Calculated properties

Formula  Space group  Case  Method  Calculated Eg [eV]
Cu2Pt3  R-3m  P = 16 GPa  HSE06  0.00
CoSiTa4  I422  -0.8% [110] uniaxial strain  HSE06  0.00